Compound & Case & Functional & Remark & Thermodynamic charge-state transition energy (0/-1) measured from the valence band top of 4H-SiC [eV] \\
\hline
Si vacancy with added 2 H near the interface of nitrided SiO2 on 4H-SiC(11-20) & 2.2 Å into the 4H-SiC from interface 1 & r2SCAN & one site in one model; a broken-symmetry spin state; the same calculation in HSE06 missed its lab check & 1.11 \\